DFT results

crystal  system  functional  Si(central)–N(leaving) Wiberg index  q_IAO(central Si) [e]  IAO-derived partial atomic charge on the N being displaced [e]  WBI(Si–O, new bond)
the third intermediate in the aqueous cleavage of the Si-N bond of SiF3-NHSiH3 (a cluster model of silicon nitride) by F⁻ with NH4⁺  3 further explicit waters, etchant at 1 mol/L, its parts already together, associative path; at this point: adduct  ωB97M-V/SMD//B3LYP-D4  0.42  1.98  -0.94  0.44